| crystal | space group | method | result | lab value |
|---|---|---|---|---|
| SrSnO3 (strontium tin oxide) | P4/mbm, #127 | PBE | calculated band gap 1.38 eV | SrSnO3 (Pnma): band gap = 3.93 eV |
| TaVO5 | Cmmm, #65 | r2SCAN | density of states within about 0.4 eV of the Fermi level 0.105 states/eV per atom | - |
| Au5Ag2 | R-3m, #166 | PBE | energy of formation -0.03 eV per atom | - |
| CdZn2S2Te | Imm2 | MACE-MPA-0 (machine-learned potential) | energy of formation -0.61 eV per atom | - |